Computed values

With HSE, we obtain for Cs$_2$GeP$_2$ [Ibam] (-3.6% biaxial strain in the (100) plane, other dimensions held) a mean distance to the nearest neighbour of 2.783 Å, a shortest distance from Ge to its first shell of neighbours of 2.336 Å and a longest distance from Ge to its first shell of neighbours of 2.336 Å. With r²SCAN+D3(BJ), we obtain for GaSeF [P21/m] (remark: doubtful) a mean distance to the nearest neighbour of 1.978 Å, a lattice constant a of 5.213 Å, a lattice constant c of 6.540 Å, a β of the conventional cell of 104.7 ° and a mean distance from the F site to its first shell of neighbours of 1.758 Å. With HSE, we obtain for Sr$_2$Li$_2$HfSe$_5$ [C2/m] (-1.5% biaxial strain in the (001) plane, other dimensions held) a mean distance to the nearest neighbour of 2.639 Å, a shortest distance from Sr to its first shell of neighbours of 3.043 Å and a longest distance from Sr to its first shell of neighbours of 3.285 Å. Calculations on Zn$_2$GaAl$_2$ [P2/m] (on the lattice of Mg2GaAl2) with r²SCAN yield a mean distance to the nearest neighbour of 2.714 Å and a mean distance from the Zn site to its 13 nearest neighbours of 3.038 Å. Calculations on γ-TiAl [P4/mmm] (+3.6% shear strain between [001] and [110]) with r²SCAN yield a mean distance to the nearest neighbour of 2.789 Å, a shortest distance from Ti to its first shell of neighbours of 2.789 Å and a longest distance from Ti to its first shell of neighbours of 2.892 Å. With r²SCAN, we obtain for WTiSi3C5 [P3m1] (-2.4% uniaxial strain along [11-20], other dimensions held) (remark: doubtful: the cells may differ in a second way, such as a distortion that only some of them made, so their differences needn't come from the stated change) a mean distance to the nearest neighbour of 1.899 Å, a shortest distance from Ti to its first shell of neighbours of 1.959 Å and a longest distance from Ti to its first shell of neighbours of 2.113 Å. With r²SCAN, we obtain for MgCdHg$_2$S$_4$ [I$\bar{4}$2m] (on the lattice of MgCdHg2Se4) a mean distance to the nearest neighbour of 2.610 Å and a mean distance from the S site to its 4 nearest neighbours of 2.646 Å. Calculations on ZrRuAuZn [Pmmm] (on the lattice of ZrRuRhZn) with r²SCAN yield a mean distance to the nearest neighbour of 2.705 Å and a mean distance from the Au site to its 14 nearest neighbours of 2.887 Å. Calculations on TiZnIn2 [P4/mmm] (on the lattice of ScZnIn2) with r²SCAN yield a mean distance to the nearest neighbour of 3.051 Å and a mean distance from the Ti site to its 12 nearest neighbours of 3.060 Å. Calculations on rock-salt CaTe [Fm$\bar{3}$m] (+4.5% biaxial strain in the (110) plane, other dimensions held) with r²SCAN yield a mean distance to the nearest neighbour of 3.267 Å, a shortest distance from Te to its first shell of neighbours of 3.267 Å and a longest distance from Te to its first shell of neighbours of 3.338 Å. With r²SCAN, we obtain for Sr$_2$ScO$_3$H [I4mm] (on the lattice of Sr2AlO3H) a mean distance to the nearest neighbour of 2.126 Å and a mean distance from the Sc site to its 5 nearest neighbours of 1.937 Å. Calculations on CdAuSn [F$\bar{4}$3m] (on the lattice of AgAuSn) with r²SCAN yield a mean distance to the nearest neighbour of 2.792 Å and a mean distance from the Cd site to its 4 nearest neighbours of 2.792 Å. With r²SCAN, we obtain for YSc$_2$InN$_4$ [P4/mmm] (+2% biaxial strain in the (001) plane, other dimensions held) a mean distance to the nearest neighbour of 2.334 Å, a shortest distance from In to its first shell of neighbours of 2.334 Å and a longest distance from In to its first shell of neighbours of 2.376 Å. Calculations on YTaB$_4$ [P6/mmm] (on the lattice of YVB4) with r²SCAN yield a mean distance to the nearest neighbour of 2.022 Å and a mean distance from the Ta site to its 12 nearest neighbours of 2.401 Å. Calculations on cubic BaF$_2$ (-3% biaxial strain in the (001) plane, other dimensions held) with GGA-PBEsol yield a mean distance to the nearest neighbour of 2.602 Å, a shortest distance from F to its first shell of neighbours of 2.602 Å and a longest distance from F to its first shell of neighbours of 2.602 Å. With HSE, we obtain for Sr$_2$Ca$_4$TeSe$_5$ [C2] (+1.12% shear strain between [100] and [010]) a mean distance to the nearest neighbour of 3.006 Å, a shortest distance from Te to its first shell of neighbours of 3.083 Å and a longest distance from Te to its first shell of neighbours of 3.226 Å.